- RbBe4P3 [#123]: r²SCAN in-plane electron effective mass m*_ab 0.32 m_e, electron effective mass along c 0.71 m_e
- ordered Sr0.5Ca0.5At2 [#10]: r2SCAN+rVV10 shifted to the HSE06 gap threshold energy for direct absorption of 1 per micrometer 3.93 eV, calculated absorption edge offset above E_g 0.21 eV, threshold energy for direct absorption of 10 per micrometer 4.67 eV, direct optical absorption coefficient α at λ = 589 nm 0.00 per μm, ideal solar cell efficiency for a 0.5 μm thick absorber with direct absorption only 0.2 %
- CeTiV2O6 [#1]: r2SCAN+U E_above_hull 75 meV/atom, mass per unit volume 5.50 g/cm^3
- ordered Ba0.5Sr0.5Ni [#38]: r²SCAN closest Ni–Ni contact distance 2.29 angstrom, NN Sr–Ni separation 2.97 angstrom, NN Ba–Ni separation 3.09 angstrom